DFT results

With DFT-PBEsol, we obtain for CsK3H4O4 (P1) (remark: doubtful: it relaxed to a cell whose proportions differ from the given one's by over 8%) an isotropic aggregate V_P of 3.712 km s⁻¹, a polycrystalline transverse sound velocity of 1.954 km s⁻¹ and a Debye temperature from elastic constants of 266.6 K.
With DFT-PBEsol, we obtain for CdMg₂SeTe₃Zn (Pmm2) an isotropic aggregate V_P of 3.628 km s⁻¹, a polycrystalline transverse sound velocity of 1.779 km s⁻¹ and a Debye temperature from elastic constants of 190.8 K.
Calculations on CuGaIr₂ (Fm-3m) with PET-OMat-S (machine-learned potential) yield an isotropic aggregate V_P of 4.680 km s⁻¹, a polycrystalline transverse sound velocity of 2.358 km s⁻¹ and a Debye temperature from elastic constants of 329.1 K.
With DFT-PBEsol, we obtain for B₄NbTa (Pmmm) (SL with (m, n) = (1, 1)) an isotropic aggregate V_P of 7.887 km s⁻¹, a polycrystalline transverse sound velocity of 4.752 km s⁻¹ and a Debye temperature from elastic constants of 750.4 K.
Calculations on As₄Ge₂KRb₃ (Cm) with DFT-PBEsol yield an isotropic aggregate V_P of 2.909 km s⁻¹, a polycrystalline transverse sound velocity of 1.543 km s⁻¹ and a Debye temperature from elastic constants of 161.3 K.
Calculations on MoNi₂V₅ (P-4m2) with DFT (r2SCAN) yield an isotropic aggregate V_P of 6.879 km s⁻¹, a polycrystalline transverse sound velocity of 3.680 km s⁻¹ and a Debye temperature from elastic constants of 523.1 K.
Calculations on LaNi₄Sc (F-43m) with PET-OMat-S (machine-learned potential) yield an isotropic aggregate V_P of 4.659 km s⁻¹, a polycrystalline transverse sound velocity of 2.230 km s⁻¹ and a Debye temperature from elastic constants of 301.7 K.
With DFT-PBEsol, we obtain for Li₄Ta₅W (Cmmm) an isotropic aggregate V_P of 3.314 km s⁻¹, a polycrystalline transverse sound velocity of 1.831 km s⁻¹ and a Debye temperature from elastic constants of 236.8 K.
With DFT-PBEsol, we obtain for GaInSe₄Sr (I222) an isotropic aggregate V_P of 3.333 km s⁻¹, a polycrystalline transverse sound velocity of 1.919 km s⁻¹ and a Debye temperature from elastic constants of 211.3 K.
With DFT-PBEsol, we obtain for Cd3HgS3Te (Pc) an isotropic aggregate V_P of 3.593 km s⁻¹, a polycrystalline transverse sound velocity of 1.638 km s⁻¹ and a Debye temperature from elastic constants of 183.4 K.
With PET-OMAD-S (machine-learned potential), we obtain for AlLiPdTi (F-43m) an isotropic aggregate V_P of 5.991 km s⁻¹, a polycrystalline transverse sound velocity of 3.314 km s⁻¹ and a Debye temperature from elastic constants of 453.5 K.
With DFT-PBEsol, we obtain for Sr4SeS3 (Pm-3m) an isotropic aggregate V_P of 4.894 km s⁻¹, a polycrystalline transverse sound velocity of 2.887 km s⁻¹ and a Debye temperature from elastic constants of 315.5 K.
With PET-OMAD-S (machine-learned potential), we obtain for CaLaMg₂ (Fm-3m) an isotropic aggregate V_P of 4.146 km s⁻¹, a polycrystalline transverse sound velocity of 2.380 km s⁻¹ and a Debye temperature from elastic constants of 253.0 K.
With hybrid DFT (HSE06), we obtain for Be₃Se₂Te₄Zn₃ (P1) an isotropic aggregate V_P of 4.427 km s⁻¹, a polycrystalline transverse sound velocity of 2.528 km s⁻¹ and a Debye temperature from elastic constants of 291.3 K.
Calculations on Hf5Sc3In (Fmm2) with DFT-PBEsol yield an isotropic aggregate V_P of 3.863 km s⁻¹, a polycrystalline transverse sound velocity of 2.071 km s⁻¹ and a Debye temperature from elastic constants of 246.7 K.
With DFT (r2SCAN), we obtain for Mg₄RbSr (F-43m) an isotropic aggregate V_P of 4.120 km s⁻¹, a polycrystalline transverse sound velocity of 2.359 km s⁻¹ and a Debye temperature from elastic constants of 241.7 K.
With HISS, we obtain for Ti3Zn (Pm-3n) an isotropic aggregate V_P of 6.585 km s⁻¹, a polycrystalline transverse sound velocity of 3.855 km s⁻¹ and a Debye temperature from elastic constants of 504.9 K.
Calculations on H₆IrK₂Na (Fm-3m) with DFT-PBEsol yield an isotropic aggregate V_P of 3.927 km s⁻¹, a polycrystalline transverse sound velocity of 2.315 km s⁻¹ and a Debye temperature from elastic constants of 326.7 K.
With PET-OMat-S (machine-learned potential), we obtain for As₆Ga₅In (P31m) an isotropic aggregate V_P of 4.438 km s⁻¹, a polycrystalline transverse sound velocity of 2.575 km s⁻¹ and a Debye temperature from elastic constants of 291.9 K.
Calculations on MgSe₄Zn₃ (P-43m) with PET-MAD-S 1.6 (machine-learned potential) yield an isotropic aggregate V_P of 4.416 km s⁻¹, a polycrystalline transverse sound velocity of 2.355 km s⁻¹ and a Debye temperature from elastic constants of 273.2 K.
Calculations on Br₃SbSr₃ (Pm-3m) with PET-OMAD-S+D3(BJ) (machine-learned potential) yield an isotropic aggregate V_P of 3.619 km s⁻¹, a polycrystalline transverse sound velocity of 2.061 km s⁻¹ and a Debye temperature from elastic constants of 208.4 K.
With DFT-PBEsol, we obtain for Au₅Mn (Cmmm) an isotropic aggregate V_P of 3.422 km s⁻¹, a polycrystalline transverse sound velocity of 1.321 km s⁻¹ and a Debye temperature from elastic constants of 174.8 K.
With DFT-PBEsol, we obtain for AlCo₃Pt₂ (P2/m) an isotropic aggregate V_P of 5.116 km s⁻¹, a polycrystalline transverse sound velocity of 2.714 km s⁻¹ and a Debye temperature from elastic constants of 389.4 K.
With DFT-PBEsol, we obtain for Cr₃V₅ (R32) an isotropic aggregate V_P of 6.454 km s⁻¹, a polycrystalline transverse sound velocity of 2.637 km s⁻¹ and a Debye temperature from elastic constants of 383.4 K.